Computed values

According to DFT-PBEsol, CaZrNbVO8 (I-4m2, no. 119) has a static dielectric constant of 17.2.